[PBEsol] Sn3Cu2Ag2Pd5 (Imm2, No. 44), +2.4% strain along [001], no Poisson relaxation: N(E) within ~0.4 eV of EF = 0.379 states/eV per atom, E_strained − E_unstrained = 3.935 meV/atom, uniaxial stress (tension positive) = 3.277 GPa
[r²SCAN] CrIn2Se2S2 (Imma), no spin: N(E) within ~0.4 eV of EF = 0.809 states/eV per atom, energy difference ΔE relative to the ferromagnetically initialised solution = 1894 meV per Cr atom
[HSE06] Ta2W6Cr3 (C2/m, No. 12): N(E) within ~0.4 eV of EF = 0.394 states/eV per atom
[r²SCAN] CrCu2SiSe4 (Pmn2_1, No. 31), +3.6% biaxial strain in (100), no Poisson relaxation: N(E) within ~0.4 eV of EF = 0.335 states/eV per atom, spin polarisation near the Fermi level = 92.47 %, largest atomic spin magnetic moment = 3.898 Bohr magnetons, avg. in-plane stress (+ = tension) = 4.443 GPa